DFT results

Calculations on the surface reaction CO2_ads → CO_ads + O_ads on Ir(111) with 3.9 × 10¹⁴ cm⁻² of preadsorbed CH (in-plane cell area 1.03 nm²) with rev-vdW-DF2 (remark: not checked against measurements) yield a reaction energy (each species adsorbed separately) of -0.34 eV.

With B3LYP-D4/C-PCM, we obtain for the fourth intermediate in the aqueous oxidation of the In-P bond of In(OH)2(H2O)-PH2 (a cluster model of InP) by H2O2 (3 further explicit waters, etchant at 1 mol/L, multistep oxidation; at this point: with the bond whole and a new group other than water on the metal after the oxidant has split) a In-P distance (bond to the leaving group) of 2.550 Å.

Calculations on gaseous Ni(PF3)4 (at 10 Pa with 100 Pa N2 as the bath gas) with unimolecular rate theory on ωB97M-V//PBE0-D3(BJ) (remark: this method missed its lab check on main-group rates) yield a log10 of an upper bound on the total one-step unimolecular decomposition rate in s⁻¹ (100 °C) of 1.0, a log10 of an upper bound on the total one-step unimolecular decomposition rate in s⁻¹ (200 °C) of 5.1, a log10 of an upper bound on the total one-step unimolecular decomposition rate in s⁻¹ (300 °C) of 6.4, a log10 of an upper bound on the total one-step unimolecular decomposition rate in s⁻¹ (400 °C) of 6.7 and a temperature at which an upper bound on the total one-step unimolecular decomposition rate reaches 0.01 s⁻¹ of 50 °C.

Calculations on B on Si's site next to interstitial Cu in α-quartz SiO2 [P3221] (in its lowest form at each charge) with HSE06 (remark: not checked against measurements) yield a relaxation volume (charge 0) of -5.5 Å³, a slope of the formation energy with tensile biaxial strain in the (001) plane (charge 0) of 4 meV/%, a slope of the formation energy with tensile strain under uniaxial stress along [100] (charge 0, minimum over orientations) of -19 meV/% and a slope of the formation energy with tensile strain under uniaxial stress along [100] (charge 0, maximum over orientations) of 17 meV/%.

Calculations on an O atom (bonded to 2 In and 2 Zn; 2.89 Å from the defect) at an O vacancy holding two H (charge 0; as two H on metals; the missing O was bonded to 3 In and 1 Ga; nearest metals Ga at 1.9 Å, In at 2.3 Å, In at 2.6 Å, In at 2.6 Å and Ga at 3.3 Å) in amorphous In-Ga-Zn oxide (In:Ga:Zn = 2:1:2) with LAK on r2SCAN geometries (remark: such values missed their lab check; a learned potential made the glass) yield a quadrupole coupling C_Q of ¹⁷O of 1.27 MHz.

Calculations on a Zn atom (neighbours O at 1.92, 1.98 and 2.06 Å; H at 1.74 Å; nearest metal Zn at 2.74 Å; 1.74 Å from the defect) at interstitial H (charge -1; as H on metal; nearest metals Zn at 1.7 Å, In at 2.3 Å, In at 2.4 Å, In at 2.5 Å and In at 3.0 Å) in amorphous multicomponent oxide with In, Ga and Zn cations in a mole ratio of 4:1:1 with HSE06 on r2SCAN geometries (remark: such values missed their lab check; a learned potential made the glass; usually not the lowest form at this charge; includes a lasting rearrangement of the glass; the sign means little, as η is near 1) yield a quadrupole coupling C_Q of ⁶⁷Zn of 24.0 MHz and a field-gradient asymmetry η of 0.92.

With RPBE ΔSCF on r2SCAN+rVV10 geometries, we obtain for a Si atom (in C6H14NSi; bonded to N, and to O and 2 Ru of the surface) of reacted SiH3(NiPr2) (split into C6H14NSi (on O and Ru) and 3 × H (on Ru)) on Ru(0001), with a quarter layer of O in hcp hollows (2×2) (coverage 0.99 per nm²) (remark: its lab check passed, but had no case like this; other products may be lower) a core-level Si 2p3/2 binding energy (from the Fermi level, calibrated to one measured line) of 100.00 eV.

With CCSD(T)//PBE0-D3(BJ), we obtain for the gas-phase reaction Mg(OMe)2 + H2O → Mg(OH)(OMe) + MeOH (remark: not checked against measurements) a reaction enthalpy at 298 K of 1.5 kJ/mol.